Simulation summary

amorphous gallium-zinc oxide (1:5 Ga:Zn), Zn atom (bonded to 4 O at 1.91 to 2.04 Å), non-defective cell, melt-quench realization 4 by HSE06 on r²SCAN geometries (remark: such values missed their lab check; a learned potential made the glass) → ⁶⁷Zn quadrupole coupling constant (C_Q) 22.7 MHz